{"formula": "HfZrCoNi3Si4", "sg": "P2", "xc": "r2SCAN+rVV10", "remark": "doubtful: it includes the strain energy of another functional's geometry", "mixing energy relative to Hf2CoNi3Si4 and Zr2CoNi3Si4 in the C222 structure [meV/atom]": 0.392}